Computed values

GaTa4B [P4/mcc], (101) facet, thickness t = 9.6 Å by r²SCAN => mean distance to the nearest neighbour 2.382 Å, distance between the film's outermost nuclei 8.283 Å, shortest distance between two atoms 2.029 Å
CuLi4NCl2 [Immm], (010) facet, thickness t = 14.7 Å by r²SCAN => mean distance to the nearest neighbour 2.044 Å, distance between the film's outermost nuclei 13.88 Å, shortest distance between two atoms 1.809 Å